[DFT-LDA] SnC (P3m1), (11-20) face, thickness t = 5.3 Å: electron work function = 4.60 eV
[DFT-LDA] Al4Mg (P-1), (010) face, thickness t = 4.7 Å: electron work function = 4.13 eV
[GGA-PBEsol] BiSbTe3, neutral Bi_Te (next to 1 Bi and 2 Sb) in a sheet, 20 atoms/cell (remark: doubtful): electron work function = 5.15 eV
[GGA-PBEsol] PbInTe2, (110) surface slab, ~13 Å thick ({100} of the parent cubic lattice), outermost Pb replaced by Sr: electron work function = 3.95 eV
[DFT-LDA] HfWC (P3m1), (11-20) surface, 7.7 Å film: electron work function = 3.78 eV
[GGA-PBEsol] LaGa2, (10-11) film, about 9 Å thick, with Ag for the outermost Ga: electron work function = 2.99 eV
[DFT-LDA] V2CN (P4/mmm), (110) face, thickness t = 6.2 Å: electron work function = 4.42 eV
[vdW-DF-cx] VHfN2 (P-6m2), (11-20) face, thickness t = 8.8 Å: electron work function = 4.02 eV
[GGA-PBE] Bh PtCo, (11-20) face, thickness t = 5.4 Å: electron work function = 4.63 eV
[GGA-PBEsol] TaHf2C3 (P-3m1), (10-10) face, thickness t = 5.6 Å: electron work function = 3.76 eV
[GGA-PBEsol] MoGeSi (I4mm), (110) surface, 11.5 Å film: electron work function = 4.27 eV
[PW91] rock-salt TiN (Fm-3m), (110) surface, 8.9 Å film: electron work function = 2.77 eV [observed: TiN (Fm-3m): work function 3.74 eV]
[GGA-PBE] WCoP (Pnma), (100) face, thickness t = 5.8 Å: electron work function = 4.93 eV
[GGA-PBE] WHfO4 (Pmn21), (100) face, thickness t = 9.1 Å: electron work function = 2.86 eV
[r²SCAN] CoMo2S4 (C2/m), (100) face, thickness t = 11.3 Å: electron work function = 3.92 eV
[r²SCAN] ordered Sc0.8Al0.2N (C2/m), (100) face, thickness t = 13.5 Å: electron work function = 3.25 eV
[r²SCAN] TlAuSe2 (I-4m2), (100) face, thickness t = 9.1 Å (remark: doubtful: the cells may differ in a second way, such as a distortion that only some of them made, so their differences needn't come from the stated change): electron work function = 4.71 eV
[PW91] PtSeTe (P3m1), (11-20) face, thickness t = 5.9 Å: electron work function = 5.10 eV
[optB88-vdW] Ga2RuLi (Fm-3m), (110) face, thickness t = 10.7 Å: electron work function = 4.42 eV
[GGA-PBEsol] NiFeB2 (Pmn21), (010) face, thickness t = 15.6 Å (remark: doubtful): electron work function = 4.54 eV
[GGA-PBEsol] alpha-Ti (P63/mmc), (11-20) surface, 10.3 Å film: electron work function = 3.26 eV [observed: Ti (P63/mmc): work function 4.1 eV (approximate value, photoelectric threshold)]
[GGA-PBEsol] LaSbTe, (100) surface slab, thickness: approx. 9 Å, indexing: ordered cell, substitution: P for outermost Te: electron work function = 4.33 eV
[WC] Cu4Pt, (001) surface slab, ~13 Å thick ({110} of the parent cubic lattice), outermost Cu replaced by Au: electron work function = 4.89 eV
[DFT-LDA] rutile VO2 (P42/mnm), (100) surface, 11.3 Å film: electron work function = 6.03 eV [observed: VO2 (P21/c): work function 4.81 eV]